First-principles data

## Pca2_1 ZrO2 (010) slab in vacuum (6 cation layers), polar axis c, 2×1 cell, bare, 2 Y for Zr and 1 O vacancy per 54 Å² cell, dopants in the middle layers
r2SCAN+rVV10 results
remark: not checked against measurements; the doped film is only metastable; the k-mesh can miss a band edge
ionisation energy (face with the higher vacuum level): 8.00 eV
ionisation energy (face with the lower vacuum level): 7.87 eV
electron affinity (face with the higher vacuum level): 4.42 eV
electron affinity (face with the lower vacuum level): 4.29 eV
theoretical band gap (counting any surface states): 3.58 eV